DFT results

MS2 gives Ag4MoWO8 in F-43m (remark: doubtful: it includes the strain energy of another functional's geometry) an enthalpy of mixing ΔH_mix from the Fd-3m end members Ag₂MoO₄ and Ag₂WO₄ of -0.179 meV per atom.